At the DFT-HSE06 level, the Al_Zr–La_Zr center in baddeleyite (zirconia) (charge -1, spin 1/2, about C1 symmetry, nucleus: Zr with 7 O at 2.08 to 2.22 Å, 3.1 Å from the atom with the most spin) (remark: this charge is never the stable one; the isotropic part is numerically unsure by about 3 MHz; the isotropic part lacks core polarization) shows an a_iso(⁹¹Zr) of 5.66 MHz.